Computed values

Compound; Symmetry; Case; Functional; Remark; Result
NaGaSe2; I4/mcm; neutral Ga vacancy, 32-atom cell; r2SCAN; -; "total magnetization of the cell 2.945 μ_B; largest atomic spin magnetic moment 0.398 μ_B"
Ta3CN2; Amm2, orthorhombic; (010) face, 9.2 Å thin film; PW91; -; N(E) within ~0.2 eV of EF 0.493 states/eV per atom
YScInN3; -; thin (010)-oriented layer, thickness ≈ 7 Å, indices referred to the ordered cell; PBE; -; conduction band minimum below the vacuum level 2.70 eV
PdPb2; I4/mcm, tetragonal; (101) face, 8.9 Å thin film; PBEsol; -; surface energy per unit area 0.66 J m-2
Th2SeS5; Pm, monoclinic; ultrathin sheet, 2L; rVV10; -; direction-averaged hole mass mh (harmonic mean) 0.826 m₀
C40 NbSi2; -; (0001) face, 8.8 Å thin film; PBE; doubtful: it includes the strain energy of another functional's geometry; surface energy per unit area 2.27 J m-2
Pb4SnSe5; I4/mmm, tetragonal; (110) face, 6.1 Å thin film; PET-OMat-S (machine-learned potential); -; surface energy per unit area 0.09 J m-2
BiS2; C2/m, monoclinic; (001) face, 13.2 Å thin film; PBE0@PBE; -; ionisation energy 5.66 eV
Ti5NiBPb2; Amm2, orthorhombic; -; PBEsol; -; "N(E) within ~0.4 eV of EF 1.098 states/eV per atom; spin polarisation of the electronic states near the Fermi level -4.31 %; largest atomic spin magnetic moment 0.222 μ_B"
CdMg3F8; C2/m, monoclinic; substitutional oxygen impurity at the fluorine site (site 3 of 3), doped with 12.5% oxygen; HSE06@PBE; -; "calculated energy gap between occupied and unoccupied states 3.638 eV; total magnetization of the cell 1 μ_B; largest atomic spin magnetic moment 0.517 μ_B"
CoAl; -; thin (100)-oriented layer, ca. 8 Å thick, in the ordered crystal's own setting, outermost Al sites occupied by Ge; LDA; -; net magnetization 0.24 μB per atom
WMoSeTe3; P3m1, trigonal; neutral tellurium vacancy (site 3 of 3), 24 atoms per supercell; PBE0@PBE; doubtful; calculated max. energy gap near EF 1.231 eV